DFT results

cubic ZnRhHfMg in F-43m, no. 216; r²SCAN; nearest-neighbour bond length d(Hf–Rh) 2.78 angstrom; nearest-neighbour bond length d(Hf–Zn) 2.78 angstrom; nearest-neighbour bond length d(Mg–Rh) 2.78 angstrom
monoclinic NpCaLi2Te4 in P2/m, no. 10; r2SCAN+rVV10; nearest-neighbour bond length d(Li–Te) 2.98 angstrom; nearest-neighbour bond length d(Np–Te) 3.02 angstrom; nearest-neighbour bond length d(Ca–Te) 3.13 angstrom
orthorhombic CuCsS in Pnma, no. 62; r2SCAN+rVV10; nearest-neighbour bond length d(Cu–S) 2.14 angstrom; nearest-neighbour bond length d(Cs–S) 3.48 angstrom
Ca8Cu2Ga in Cm; r²SCAN; nearest-neighbour bond length d(Ca–Cu) 3.04 angstrom; nearest-neighbour bond length d(Ca–Ga) 3.18 angstrom
tetragonal PaNa4O5 in I4/m, no. 87; r²SCAN; nearest-neighbour bond length d(Pa–O) 2.09 angstrom; nearest-neighbour bond length d(Na–O) 2.34 angstrom
NaMgIn2Cl5 in Cmc21; r2SCAN+rVV10; nearest-neighbour bond length d(Mg–Cl) 2.46 angstrom; nearest-neighbour bond length d(Na–Cl) 2.65 angstrom; nearest-neighbour bond length d(In–Cl) 2.84 angstrom
tetragonal ZnTi4Hf in P4/mmm, no. 123; r²SCAN; nearest-neighbour bond length d(Ti–Zn) 2.75 angstrom; minimum Ti–Ti interatomic distance 2.85 angstrom; minimum Hf–Hf interatomic distance 3.00 angstrom
trigonal TiTlNaCl6 in P312, no. 149; r2SCAN+rVV10; nearest-neighbour bond length d(Ti–Cl) 2.35 angstrom; nearest-neighbour bond length d(Na–Cl) 2.74 angstrom; nearest-neighbour bond length d(Tl–Cl) 3.12 angstrom